[r²SCAN] Ca₃IrN (Pnma): shear modulus = 36 GPa, Young's modulus = 92 GPa
[r²SCAN] Y₃InSe₆ (Pnnm): shear modulus = 34 GPa, Young's modulus = 88 GPa
[r²SCAN] Zr₃GeO₇ (C2/c): shear modulus = 44 GPa, Young's modulus = 109 GPa
[r²SCAN] Li5CoIr3 (P-62m): shear modulus = 29 GPa, Young's modulus = 81 GPa
[r²SCAN] Hf3TiN4 (R-3m): shear modulus = 175 GPa, Young's modulus = 433 GPa
[r²SCAN] Ga₂GeO₅ (P1̄): shear modulus = 85 GPa, Young's modulus = 217 GPa
[r²SCAN] YHfBe₂Si₂ (P3̄m1): shear modulus = 106 GPa, Young's modulus = 247 GPa
[r²SCAN+rVV10] Mg₁₀Cd₄SnTe₁₆ (Pma2): shear modulus = 13 GPa, Young's modulus = 35 GPa
[r²SCAN] KSc₃Zr₂S₆ (R3̄m): shear modulus = 46 GPa, Young's modulus = 118 GPa
[r²SCAN] gadolinium molybdate (P2₁3): shear modulus = 14 GPa, Young's modulus = 37 GPa
[r²SCAN] NiCoTe₄ (P2/m): shear modulus = 31 GPa, Young's modulus = 79 GPa
[r²SCAN] Ti₄N₅ (P1̄): shear modulus = 161 GPa, Young's modulus = 395 GPa
[r²SCAN] Sc₅AsSe₄ (Immm): shear modulus = 49 GPa, Young's modulus = 125 GPa
[r²SCAN] BaCu₂O₄ (P4/mnc): shear modulus = 25 GPa, Young's modulus = 67 GPa
[r²SCAN+U+rVV10] Mn13(As3O6)4(OH)14 (P-1): shear modulus = 15 GPa, Young's modulus = 38 GPa
[r²SCAN+rVV10] RbGaGe₄Se₁₀ (I4̄): shear modulus = 6 GPa, Young's modulus = 16 GPa
[r²SCAN] W4B3 (C2/m): shear modulus = 159 GPa, Young's modulus = 412 GPa
[r²SCAN+U+rVV10] manganese(II) hexafluoroarsenate (R3̄): shear modulus = 12 GPa, Young's modulus = 31 GPa
[r²SCAN] Ba2P7Br (P21/m): shear modulus = 17 GPa, Young's modulus = 43 GPa
[r²SCAN+rVV10] D0a NbPt₃: shear modulus = 96 GPa, Young's modulus = 258 GPa
[r²SCAN+rVV10] KNbTe₂ (P6₃/mmc): shear modulus = 32 GPa, Young's modulus = 80 GPa
[r²SCAN+rVV10] CdGaPS (R3m): shear modulus = 34 GPa, Young's modulus = 88 GPa
[r²SCAN] Ba₃La₂Sc₅O₁₃ (P4/mmm): shear modulus = 72 GPa, Young's modulus = 184 GPa
[r²SCAN] NbCoCuIn (F4̄3m): shear modulus = 55 GPa, Young's modulus = 146 GPa
[r²SCAN] Ba₄MnO₆ (I4/mmm): shear modulus = 48 GPa, Young's modulus = 122 GPa
[r²SCAN+rVV10] Rb₂UO₂Cl₄·2H₂O (P1̄): shear modulus = 7 GPa, Young's modulus = 18 GPa
[r²SCAN] KSm3Cu8Si8 (P4/mmm): shear modulus = 66 GPa, Young's modulus = 163 GPa
[r²SCAN+rVV10] Ba₃GaSe₅ (P1̄): shear modulus = 14 GPa, Young's modulus = 37 GPa
[r²SCAN] Sc4Ti20N13 (C2/m): shear modulus = 128 GPa, Young's modulus = 317 GPa
[r²SCAN+rVV10] Cs₆AlSb₃ (P2₁/m): shear modulus = 9 GPa, Young's modulus = 23 GPa
[LDA] full-Heusler LiIrGa₂: shear modulus = 44 GPa, Young's modulus = 121 GPa
[r²SCAN] Zr₁₂Si₈SeS₃ (P2₁/m): shear modulus = 78 GPa, Young's modulus = 197 GPa